DFT results

* Sc2TeS2 in Immm, at 300 K: r2SCAN+rVV10 frequency below which heat is carried in 100 nm grains (50%) 89 cm-1, frequency below which heat is carried in 100 nm grains (90%) 210 cm-1
* SrScO(AsO4) in C2/c, at 600 K: r2SCAN frequency below which heat is carried in 100 nm grains (50%) 100 cm-1, frequency below which heat is carried in 100 nm grains (90%) 604 cm-1